Computed values

We ran r2SCAN+U+rVV10 on CuZnVO4 [No. 146] and found that its crystallographic density D_x is 4.31 g/cm³ and its signed distance to the hull of all other phases (positive above) is 22 meV per atom.
We ran BEEF-vdW on W6B [No. 63] (compare: mixture) and found that its BEEF-vdW formation energy is -0.099 eV atom⁻¹, its BEEF-vdW ensemble standard deviation of the formation energy is 0.039 eV atom⁻¹, its uncertainty in the energy above the competing-phase mixture is 4 meV per atom and its fraction of the ensemble in which it is lower in energy than the mixture of competing phases is 0.00 %.
When the (111) facet of Cs2RbScF6 [No. 225] is calculated with r²SCAN, the E_surf is 0.32 J/m^2.
When TiRh3Bi12 [R-3] is calculated with r2SCAN+rVV10, the bulk modulus K is 74 GPa.